Calculated properties

With WC, we obtain for Ag3 As2 Rb3 (space group R-3m) a calculated band gap of 1.28 eV.
With WC, we obtain for substitutional Au on the Ag site (next to 10 Ag and 2 Ni) in Ag8 Ni1 (space group I4/mmm) (1 in 24) (remark: doubtful: it includes the strain energy of another functional's geometry) a substitution energy of -0.23 eV.
Calculations on neutral Ge on the Pd site (4-fold site) in Ca1 Ga1 Ge1 Pd2 (space group P4/nmm) (30-atom cell) with r2SCAN+SOC yield a density of states within about 0.4 eV of the Fermi level of 0.459 states/eV per atom.
Calculations on Pb2CdSeTe2 (space group Imm2) with DFT-PBEsol yield an energy of formation of -0.37 eV per atom.
With hybrid DFT (HSE06), we obtain for substitutional Ga on the Hg site in Ge1 Hg1 Se1 (space group P3m1) (11.1% Ga) a density of states within about 0.4 eV of the Fermi level of 0.176 states/eV per atom.
With DFT (r2SCAN), we obtain for Be substituting for Si (site 2 of 3) in open-framework Si (Si24) (space group Cmcm) (4.17% Be) a lattice constant a of 3.730 Å, a lattice constant b of 10.74 Å, a lattice constant c of 12.77 Å, a mean distance from the doped site to its 4 nearest neighbours of 2.283 Å and a change in volume per atom of -1.788 %.
Calculations on substitutional Si on the Bi site in Au1 Bi1 O1 S1 (space group Cmme) (1 in 8) with r2SCAN+SOC yield a density of states within about 0.4 eV of the Fermi level of 0.135 states/eV per atom.
With rVV10, we obtain for Se4 Te2 Zr3 (space group C2/m) an energy of formation of -1.15 eV per atom.